Simulation summary

Within DFT-r2SCAN, interstitial H paired with Si substituting for Ru in hexagonal Ru [P6₃/mmc] (supercell of 96 sites, pair distance 2.14 Å, 4 shared host neighbours, H with 5 neighbouring Ru) (remark: not checked against measurements) is found to have a pair binding energy (positive when binding is favorable) of -0.243 eV.
The B-F pair (interstitial B and F off-centre on a vacant Mo site) in Mo [Im-3m] (108-site supercell, 3.09 Å apart, sharing 2 host neighbours, B beside 6 Mo, F beside 5 Mo) was studied in RPBE on rescaled r²SCAN geometries (remark: not checked against measurements; may include binding to the vacancy beside F; the interaction reaches far, so further shells and periodic images may matter), where its pair binding energy (positive when binding is favorable) equals 0.168 eV.
Interstitial B paired with Ag substituting for Cu in cubic Cu [Fm3̄m] (supercell of 108 sites, pair distance 2.14 Å, 4 shared host neighbours, B with 5 neighbouring Cu) was studied in DFT-r2SCAN (remark: not checked against measurements; the lone B has another site of nearly the same energy), where its pair binding energy (positive when binding is favorable) equals -0.326 eV.